DFT results

With RPBE, we obtain for a 2D slab of Hf₂SnO₆ a conduction band minimum below the vacuum level of 4.25 eV.
In experiments on ZrO2 (phase not stated), the electron affinity is 2.4 eV. Calculations on the (100) surface of ZrO2 (P42/nmc) (9.1 Å film) with HSE03 yield a conduction band minimum below the vacuum level of 1.80 eV.
With HSE06@PBE, we obtain for a 2D slab of ordered WS₁.₅Se₀.₅ (#8) (3-layer) (remark: doubtful) a conduction band minimum below the vacuum level of 4.49 eV.
With HSE06, we obtain for a 2D slab of Sb₂Se₂Te (#166) (2-layer) a conduction band minimum below the vacuum level of 4.63 eV.
Calculations on a 2D slab of ordered W₀.₇₅Mo₀.₂₅S₂ (#8) (layer number N = 1) with HSE06 yield a conduction band minimum below the vacuum level of 3.71 eV.
Calculations on a 2D slab of ordered In₀.₅Ga₀.₅Se (#156) (2-layer) with LDA yield a conduction band minimum below the vacuum level of 4.72 eV.
With AM05, we obtain for a 2D slab of ordered W₀.₅Mo₀.₅Te₂ a conduction band minimum below the vacuum level of 3.68 eV.
With PBEsol, we obtain for a (112̄0)-oriented surface of ordered In₀.₅Ga₀.₅N (#156) (d_slab = 6.7 Å) a conduction band minimum below the vacuum level of 4.62 eV.
With PBEsol, we obtain for a (110)-oriented surface of ordered Sn₀.₅Ge₀.₅S₀.₅Se₀.₅ (#26) (d_slab = 11.7 Å) a conduction band minimum below the vacuum level of 4.09 eV.
Calculations on a 2D slab of InTe (#194) (2-layer) with PBE+D3 yield a conduction band minimum below the vacuum level of 3.97 eV.
With r2SCAN, we obtain for a 2D slab of CdI2-type PtO₂ (4-layer) a conduction band minimum below the vacuum level of 5.54 eV.
With HSE06+D3(BJ), we obtain for a (010)-oriented surface of beta-LiAsSe₂ (d_slab = 13.5 Å) a conduction band minimum below the vacuum level of 4.43 eV.
With r2SCAN, we obtain for a (112̄0)-oriented surface of Al₂NP (#156) (d_slab = 7.0 Å) a conduction band minimum below the vacuum level of 3.57 eV.
With HSE06, we obtain for a (010)-oriented surface of Ge₂N₂O (#36) (d_slab = 8.8 Å) a conduction band minimum below the vacuum level of 4.49 eV.
Calculations on a (110)-oriented surface of ordered Sc₀.₅In₀.₅N (#123) (d_slab = 9.1 Å) with PBEsol yield a conduction band minimum below the vacuum level of 3.77 eV.
Calculations on a (001)-oriented surface of Ge (d_slab = 4.3 Å, hydrogen termination) with r2SCAN yield a conduction band minimum below the vacuum level of 2.99 eV.
With PBEsol, we obtain for a (010)-oriented surface of ordered Si₀.₅Sn₀.₅ (#8) (d_slab = 8.4 Å, hydrogen termination) a conduction band minimum below the vacuum level of 3.63 eV.
Calculations on a (100)-oriented surface of BaLaGaO₄ (#107) (d_slab = 4.0 Å) with PBE0@PBE yield a conduction band minimum below the vacuum level of 1.14 eV.
With HSE06@PBE, we obtain for a (112̄0)-oriented surface of CuPt-ordered Al₀.₅Ga₀.₅As (d_slab = 10.2 Å) a conduction band minimum below the vacuum level of 4.06 eV.
Calculations on a (100)-oriented surface of ordered GaP₀.₅As₀.₅ (#115) (d_slab = 17.7 Å) with LDA yield a conduction band minimum below the vacuum level of 4.42 eV.
Calculations on a (112̄0)-oriented surface of ordered Ga₀.₆Al₀.₄P (#160) (d_slab = 7.8 Å) with r2SCAN yield a conduction band minimum below the vacuum level of 4.18 eV.
Calculations on a (100)-oriented surface of ordered Ga₀.₂Al₀.₈As (#82) (d_slab = 4.5 Å) with PBE yield a conduction band minimum below the vacuum level of 4.57 eV.
Calculations on a sheet of SrPb2Sn3O6 with PBE (remark: doubtful) yield a conduction band minimum below the vacuum level of 1.31 eV.
In experiments on Sb2Se3 (Pnma), the electron affinity is 4.15 eV. With r²SCAN+rVV10, we obtain for a sheet of Sb2Se3 (Pnma) (2 layers) a conduction band minimum below the vacuum level of 4.21 eV.